Simulation summary

Task: estimate the r2SCAN meta-GGA result for a near-interface Si dangling-bond defect backed by one Si and two O in SiO<sub>2</sub> on Si(001) (model 2) (0.9 Å into the amorphous SiO2 from interface 1, total charge -1, reaction: Si-H → H in one of that atom's back bonds) (remark: one path at one site in one model; the bonds that change differ from those named; only H's modes are counted; the same calculation in HSE06 missed its lab check).
Answer: change in forward barrier height due to zero-point energy, for hydrogen -0.057 eV, ZPE correction to the forward barrier (D) -0.040 eV, ΔZPE of the reverse barrier with hydrogen -0.023 eV, ZPE correction to the reverse activation energy (D) -0.016 eV, zero-point vibrational energy (ZPVE) correction to the energy of reaction, with H -0.034 eV and ΔZPE of reaction for D -0.024 eV